compound, case, theory, remark, result
"SiOCH, modeled as methylated amorphous SiO2 with 2.8 Si-CH3 and 1.4 OH per nm²", "reaction O-H* + Ru(EtCp)2 → O-Ru(EtCp)* + EtCpH (Ru(EtCp)2 = bis(ethylcyclopentadienyl)ruthenium) at a full inhibitor layer of 1,3-diisopropylimidazol-2-ylidene (bound by IiPr + H* → C9H17N2*; 0.7 per nm²), 1.45 nm² surface unit cell", rev-vdW-DF2//r2SCAN+rVV10, not checked against measurements; one patch of a glass that a learned potential made; the slab may have a lower form, "transition-state level, with the zero of energy at the separated reactants 2.12 eV; transition-state energy relative to the adsorbed state 2.91 eV; ΔE‡ shift of the TS level by the inhibitor (inhibited − uninhibited, best site on each) 0.92 eV; reaction energy with the products still adsorbed, referenced to the separated reactants 1.37 eV; overall energy change of reaction from isolated reactants to isolated products 2.73 eV"
a-HfO2 slab with 6.7 surface OH per nm², "reaction O-H* + Ru(tmm)(CO)3 → O-Ru(CO)3(tmm·H)* (Ru(tmm)(CO)3 = tricarbonyl(trimethylenemethane)ruthenium) at a full inhibitor layer of butylphosphonic acid (bound by BuPO3H2 + OH* → PC4H10O3* + H2O; 3.3 per nm²), less one molecule per cell,, 1.19 nm² surface unit cell", optB88-vdW//r2SCAN+rVV10, "not checked against measurements; from a constrained structure, not a true saddle; one patch of a glass that a learned potential made; the true top may be higher", "transition-state level, with the zero of energy at the separated reactants 0.08 eV; transition-state energy relative to the adsorbed state 1.08 eV; ΔE‡ shift of the TS level by the inhibitor (inhibited − uninhibited, best site on each) -0.17 eV"
clean ruthenium (0001) surface, "reaction [C4H7O]* + Hf(NEtMe)4 → NEtMe* + [C4H7O]Hf(NEtMe)3* (Hf(NEtMe)4 = tetrakis(ethylmethylamido)hafnium) at a full inhibitor layer of butanal (bound by butanal → C4H7O* + ½ H2; 3.8 per nm²), less one molecule per cell,, 1.57 nm² surface unit cell", rev-vdW-DF2//r2SCAN+rVV10, not checked against measurements, "transition-state level, with the zero of energy at the separated reactants 0.28 eV; transition-state energy relative to the adsorbed state 1.25 eV; reaction energy with the products still adsorbed, referenced to the separated reactants -1.04 eV"
a-Al2O3 slab with 7.2 surface OH per nm², "reaction O-H* + MoO2Cl2 → O-MoO2Cl* + HCl at a full inhibitor layer of pyrrole (bound by pyrrole + OH* → C4H4N* + H2O; 2.7 per nm²), 1.11 nm² surface unit cell", rev-vdW-DF2//r2SCAN+rVV10, not checked against measurements; one patch of a glass that a learned potential made; the slab has a lower form, "transition-state level, with the zero of energy at the separated reactants 0.22 eV; transition-state energy relative to the adsorbed state 1.19 eV; reaction energy with the products still adsorbed, referenced to the separated reactants -0.16 eV; overall energy change of reaction from isolated reactants to isolated products 0.12 eV"
a-Si3N4 with 4.3 NH2/nm² and 4.3 NH/nm², "reaction [C6H4N3]* + MoO2Cl2 → Cl* + [C6H4N3]MoO2Cl at a full inhibitor layer of benzotriazole (bound by benzotriazole + NH2* → C6H4N3* + NH3; 3.4 per nm²), less one molecule per cell,, 1.16 nm² surface unit cell", optB88-vdW//r2SCAN+rVV10, "not checked against measurements; from a constrained structure, not a true saddle; its edge-sharing tetrahedra may be unusually reactive; one patch of a glass that a learned potential made; the slab has a lower form", "transition-state level, with the zero of energy at the separated reactants -0.14 eV; transition-state energy relative to the adsorbed state 1.14 eV"
bare Co(0001), "reaction HfCp(NMe2)3 → Hf(NMe2)3* + C5H5* (HfCp(NMe2)3 = (cyclopentadienyl)tris(dimethylamido)hafnium), 0.84 nm² cell", RPBE//r2SCAN+rVV10, "r2SCAN+rVV10 missed its lab check on barriers; from a constrained structure, not a true saddle", "transition-state level, with the zero of energy at the separated reactants 1.03 eV"
a-TiO2 slab with 4.1 surface OH per nm², "reaction [C6H6N]* + MoO2Cl2 → Cl* + [C6H6N]MoO2Cl at a full inhibitor layer of aniline (bound by aniline + OH* → C6H6N* + H2O; 2.7 per nm²), 1.46 nm² surface unit cell", r2SCAN+rVV10, not checked against measurements; an unconfirmed saddle; one patch of a glass that a learned potential made, "transition-state level, with the zero of energy at the separated reactants -0.61 eV; transition-state energy relative to the adsorbed state 0.86 eV"
pristine (100) surface of TiN, "reaction RuCp2 → C10H9Ru* + H* (by C-H scission, on the surface's metal atoms; RuCp2 = bis(cyclopentadienyl)ruthenium) at a full inhibitor layer of ethanol (bound by EtOH → C2H5O* + ½ H2; 6.7 per nm²), 1.78 nm² surface unit cell", optB88-vdW//r2SCAN+rVV10, "not checked against measurements; from a constrained structure, not a true saddle", "transition-state level, with the zero of energy at the separated reactants 2.80 eV; transition-state energy relative to the adsorbed state 3.41 eV; ΔE‡ shift of the TS level by the inhibitor (inhibited − uninhibited, best site on each) 2.12 eV"
bare W(110), "reaction [S]* + Ru(tmm)(CO)3 → [S]Ru(tmm)(CO)2* + CO (Ru(tmm)(CO)3 = tricarbonyl(trimethylenemethane)ruthenium) at a full inhibitor layer of butanethiol (bound by BuSH → C4H9* + S* + ½ H2; 2.7 per nm²), 1.48 nm² cell", r2SCAN+rVV10, "not checked against measurements; from a constrained structure, not a true saddle", "transition-state level, with the zero of energy at the separated reactants 0.61 eV; transition-state energy relative to the adsorbed state 1.21 eV"